Formula, Space group, Theory, Result
ScIrAl, Pnma, r²SCAN, average partial charge on scandium by Bader partitioning 1.62 e; average partial charge on iridium by Bader partitioning -3.33 e; average partial charge on aluminum by Bader partitioning 1.71 e
C14H26N2O8, C2, r²SCAN+rVV10, average partial charge on carbon by Bader partitioning 0.53 e; average partial charge on hydrogen by Bader partitioning 0.19 e; average partial charge on oxygen by Bader partitioning -1.26 e; average partial charge on nitrogen by Bader partitioning -1.18 e
Zr2Mn2Sn, Cmmm, r²SCAN, average partial charge on zirconium by Bader partitioning 1.09 e; average partial charge on manganese by Bader partitioning -0.56 e; average partial charge on tin by Bader partitioning -1.06 e
Sr2Rh4Sn3Sb, P-4m2, r²SCAN, average partial charge on strontium by Bader partitioning 1.42 e; average partial charge on rhodium by Bader partitioning -0.91 e; average partial charge on tin by Bader partitioning 0.26 e; average partial charge on antimony by Bader partitioning 0.03 e